Simulation summary

HfW2MoN4 (P-6m2), +0.5% uniaxial strain along [0001] by DFT-PBEsol → lattice parameter a 2.869 Å, c-axis lattice parameter 11.61 Å, ρ_calc 14.01 g/cm^3, mean NN distance 2.171 Å, shortest Hf–neighbor distance in the first coordination shell 2.271 Å, maximum first-shell Hf–neighbour separation r_max 2.271 Å
NaS (F-43m) by DFT-PBEsol → formation energy from the elements -0.01 eV atom⁻¹; vs experimental value: Na2S2 (P-62m): formation enthalpy = -94.9 kcal/mol (298 K)
Na4Au2SbAs (Amm2) by DFT-PBEsol → direction-averaged hole mass m_h (harmonic mean) 0.272 m_0
PbSe, sheet by HSE03 → conduction band minimum below the vacuum level 3.03 eV
PTaO4 (Cmmm), +2% uniaxial strain along [010] by PET-OMAD-S (machine-learned potential) → cell volume per atom 9.7 Å³/atom
tetragonal sodium iron arsenide (P4/nmm) by DFT-PBEsol → lattice parameter a 3.867 Å, c-axis lattice parameter 6.846 Å, ρ_calc 4.987 g/cm^3, mean NN distance 2.526 Å, shortest Fe–neighbor distance in the first coordination shell 2.313 Å, maximum first-shell Fe–neighbour separation r_max 2.313 Å; vs experimental value: a = 3.949, c = 7.04 Å (anti-PbFCl structure, Na-deficient)
trigonal HfSSe (P-3m1), at 8 GPa by r2SCAN+rVV10 → lowest optical phonon frequency at Γ (imaginary shown as negative) 42.00 cm-1
trigonal PtPdTe₂Se₂ (P3m1), uniaxial strain ε = +2% along [11-20] by DFT-PBEsol → average strain perpendicular to the loading direction -0.727 %
trigonal LaYV₂O₆ (P-3m1), nonmagnetic calculation by DFT-r2SCAN (remark: doubtful: it includes the strain energy of another functional's geometry) → ΔE with respect to the FM-initialized state 790.1 meV per V atom
Re2Al (I4/mmm) by DFT-PBE → lowest optical phonon frequency at Γ (imaginary shown as negative) 203.3 cm-1
rhombohedral ZrNb₃C₄ (R-3m), (0001) biaxial strain, ε = +1% by CHGNet 0.3.0 (machine-learned potential) → total energy per atom referenced to zero strain 2.781 meV per atom, mean in-plane stress (negative in compression) 3.648 GPa
Na3Fe3NiO8 (R-3m) by DFT-PBE (remark: doubtful) → magnetic moment 0.20 Bohr magnetons per atom